Computed values

* unmodified copper (111), ordered monolayer of the alkyne C8H6 (R-C≡CH → RCC* + ½ H2, R = phenyl), coverage 4.55 molecules nm⁻², 2 per surface cell: optB88-vdW on rev-vdW-DF2 geometries (remark: not checked against measurements) SAM formation energy per molecule vs the unfunctionalized surface and gas-phase precursor (negative if exothermic) -1.15 eV
* (0001)-oriented α-Al2O3 with a hydroxylated surface (15.3 bridging OH sites/nm²), ordered monolayer of the silanetriol C4H12O3Si (O-H* + R-Si(OH)3 → O-Si(OH)2R* + H2O, R = butyl), coverage 3.41 molecules nm⁻², 2 per surface cell: optB88-vdW on rev-vdW-DF2 geometries (remark: not checked against measurements; the silanes aren't cross-linked) SAM formation energy per molecule vs the unfunctionalized surface and gas-phase precursor (negative if exothermic) -0.94 eV
* bare monoclinic HfO2(-111), ordered monolayer of the thiol C6H6S (R-SH → RS* + H*, R = phenyl, H* on a surface anion), 4.58 molecules per nm², 2 per cell: rev-vdW-DF2 (remark: not checked against measurements; protons moved, so the layer isn't quite the equation's product) SAM formation energy per molecule vs the unfunctionalized surface and gas-phase precursor (negative if exothermic) -1.33 eV, reaction energy per unit area relative to the uncoated surface and gas-phase molecules (negative = favorable) -6.1 eV/nm²